First-principles data

B2F2O3Sn (space group P31m, no. 157) by vdW-DF2 → hole mass (harmonic mean over directions) 1.642 m_e
AsB6P2Sb3 (space group P3m1, no. 156) by mTASK → hole mass (harmonic mean over directions) 0.224 m_e